Calculated properties

Crystal	Case	Theory	Remark	Ground-state partial charge on C from Bader analysis [e]
hydroxylated α-cristobalite SiO2(101) (single silanols, 4.9 OH/nm²)	C atom (in C7H17HfN2O2; bonded to H and 2 O) of the adsorbed product of the step O-Hf(NEtMe)3* + HCOOH → O-Hf(NEtMe)2(O2CH)* + HNEtMe (earlier: Hf(NEtMe)4 binds at O-H and loses NEtMe as HNEtMe), adsorbate coverage of 0.61 per nm²	r2SCAN on r2SCAN+rVV10 geometries	the product may have lower forms	1.61